formula; system; functional; remark; principal ²⁷Al hyperfine value (smallest in size) [MHz]; principal ²⁷Al hyperfine value (middle in size) [MHz]; principal ²⁷Al hyperfine value (largest in size) [MHz]
2H-AlN; zirconium replacing aluminum, charge -1, spin 1, about C3v symmetry, nucleus: Al with 4 N at 1.89 to 1.92 Å, 4.58 Å from the atom with the most spin; HSE06 hybrid DFT; the isotropic part lacks core polarization; -2.46; -2.46; -3.01